When the Al impurity on the Si site surrounded by 7 Ti and 3 Si (site 11) in the amorphous layer of an a-Ti$_{0.50}$(Si,Ge)0.50/Si$_{0.5}$Ge$_{0.5}$ contact (wide sample 3) is calculated with a tunnelling model on r2SCAN (VASP, relaxed), the base-10 logarithm of the contact resistivity in Ω·cm² is -9.05.
When a Σ11(113) CSL boundary in Rh decorated with C in interstice 1 and H in interstice 2 is calculated with PET-MAD (a learned potential), the segregation energy per defect is -0.0506 eV, the grain boundary energy is 0.293 J/m² and the grain boundary excess volume is 0.724 angstrom.
We ran LDA (SIESTA, on a learned potential's structure, basis: double-ζ polarised, mesh ang: 36, transmission mesh ang: 200) on the Cu Σ3(112) grain boundary and found that its area-specific resistance is 0.1064 fΩ m².
We ran PET-MAD (a learned potential) on O/Be(0001) at -0.5% strain and found that its ΔE$_{ads}$(O, θ = 1/4 ML) is -4.47 eV, its differential O chemisorption energy (1/4 → 1/2 ML) is -4.43 eV, its differential O adsorption energy from 1/2 to 1 ML is -2.78 eV and its ω$_⊥$ of adsorbed O at θ = 1/4 ML is 486 cm^-1.
When O/Ru(0001) after exposure to 1 L of O$_2$ at 250 K is calculated with PET-MAD (a learned potential), the differential adsorption energy of atomic oxygen at the coverage reached is -3.40 eV and the average O adsorption energy is -3.49 eV.
We ran PET-MAD (a learned potential) on O/Al(111) at +7% strain and found that its ΔE$_{ads}$(O, θ = 1/4 ML) is -5.38 eV, its differential O chemisorption energy (1/4 → 1/2 ML) is -5.83 eV, its differential O adsorption energy from 1/2 to 1 ML is -6.42 eV and its ω$_⊥$ of adsorbed O at θ = 1/4 ML is 350 cm^-1.
When a Σ = 7 (123) CSL boundary in molybdenum with S inserted at interstitial position 1 and a second S in place of the tightly packed Mo atom is calculated with PET-MAD (a learned potential), the segregation energy per defect is -1.92 eV and the grain boundary excess volume is 1.26 angstrom.
When Sb diffusion along Si³⁺–O–Ge (Ge on a Si⁴⁺ site) at the Si(001)/SiO$_2$ interface (model B, across bridge 10, Si–O–Si bond angle 138°) is calculated with PET-MAD (a learned potential), the E$_{final}$ − E$_{initial}$ for the jump is -1.24 eV and the migration energy barrier is 0.314 eV.
When the S-doped Cu Σ3(111) GB (substitution at the open site, vacancy at the compact site, 6-fold cell) is calculated with PET-MAD (a learned potential), the segregation energy per defect is -0.172 eV, the grain boundary energy is 0.436 J/m² and the grain boundary excess volume is 0.662 angstrom.
We ran r2SCAN (VASP, relaxed) on B for Si in the film (site 3, with 2 Ti and 4 Si as neighbours) at a contact of amorphous Ti0.33Si0.67 on Si, sample 3 and found that its E$_{seg}$ relative to the bulk is -0.367 eV, its change in electron Schottky barrier height is 0.0337 eV and its dopant-induced volume change ΔV is -1.15 Å³.
When a Σ11(113) grain boundary in Rh with H in hole 1, in a 2-fold cell is calculated with r²SCAN, the segregation energy per defect is -0.169 eV, the grain boundary energy is 0.388 J/m² and the grain boundary excess volume is 0.173 angstrom.
We ran PET-MAD (a learned potential) on a Σ3(111) Ir GB with O inserted in cavity 1 and found that its segregation energy per defect is -1.58 eV and its grain boundary excess volume is 1.24 angstrom.
When oxygen adsorbed on Pb(111) is calculated with PET-MAD (a learned potential), the ΔE$_{ads}$(O, θ = 1/4 ML) is -2.39 eV, the differential O chemisorption energy (1/4 → 1/2 ML) is -2.47 eV, the differential O adsorption energy from 1/2 to 1 ML is -2.74 eV and the ω$_⊥$ of adsorbed O at θ = 1/4 ML is 281 cm^-1.
When O/Sc(0001) at -2.5% strain is calculated with r2SCAN (our DFT code), the ΔE$_{ads}$(O, θ = 1/4 ML) is -6.68 eV, the differential O chemisorption energy (1/4 → 1/2 ML) is -6.71 eV, the differential O adsorption energy from 1/2 to 1 ML is -6.76 eV and the work-function change Δφ at 1/4 monolayer is -0.02 eV.
When Si hopping along Si⁰-C(for Si²⁺)-O at a Si(001)/SiO2 interface, model B (entry 12: Si-Si 2.34 Å, Si-O-Si 138°) at +4.0% strain is calculated with PET-MAD (a learned potential), the formation energy E$_f$ relative to the atom in bulk crystalline Si is 3.00 eV and the E$_{final}$ − E$_{initial}$ for the jump is -3.34 eV.
When S_Ge at the a-Ti$_{0.50}$(Si,Ge)0.50/Si$_{0.5}$Ge$_{0.5}$ interface (wide sample 1, plane 2, site 8, neighbors: 1 Ti, 1 Ge, 2 Si) is calculated with PET-MAD (a learned potential, unrelaxed), the E$_{seg}$ relative to the bulk is -1.12 eV.